According to rev-vdW-DF2, tBuOH adsorbed on Ru(0001), with a quarter layer of O in hcp hollows (2×2) (non-dissociative adsorption, θ = 0.99 nm⁻²) has a closest bonding distance of adsorbate O to surface Ru of 2.25 Å.